HSE06 predicts that substitutional aluminum on the titanium site (AlTi) in a sheet of HfTi2Te6 (1 in 8) has a substitution energy of 1.60 eV.
r²SCAN+SOC gives Mg5Pt6Al (001) (space group Immm) (12.4 Å film) a workfunction of 4.16 eV.
PBEsol predicts that a thin (100)-oriented layer of YCu2Si2 (about 8 Å thick, with Ni for the outermost Cu) has a workfunction of 4.26 eV.
HSE06 gives the (10-10) surface of Sc3PdAl3Si2 (space group P-62m) (22.8 Å film) a density of states within about 0.2 eV of the Fermi energy of 0.269 states/eV per atom.